Task: estimate the r2SCAN on r2SCAN+rVV10 geometries result for a C atom (bonded to 3 H and C; C-C 1.52 Å; one of 3 alike) of intact adsorbed W(NtBu)2(NMe2)2 on Al₂O₃(0001) (α phase, clean surface) (coverage 0.73 per nm²).
Answer: ground-state q_Bader(C) 0.04 e, Q_Bader of C (final state, incl. core-hole charge) -1.10 e, core-hole-induced increase in the adsorbate's Bader electron count (overestimates CT) 0.15 and range of initial-state C 1s core-level shifts among like atoms (max − min) 0.38 eV

Task: estimate the r2SCAN on r2SCAN+rVV10 geometries result for a C atom (in C3H8ClOSi; bonded to 2 H, C and Si) of the adsorbed product of the step O-Si(nPr)Cl2* + H2O → O-Si(nPr)Cl(OH)* + HCl (earlier: Si(nPr)Cl3 binds at O-H and loses Cl as HCl) on a-SiO₂ with OH coverage of 4.1 nm⁻² (coverage 0.69 per nm²) (remark: one small patch, and a learned potential made the glass; the surface is metastable, as it has a lower form; the product may have lower forms).
Answer: ground-state q_Bader(C) -0.73 e, Q_Bader of C (final state, incl. core-hole charge) -1.42 e and core-hole-induced increase in the adsorbate's Bader electron count (overestimates CT) 0.07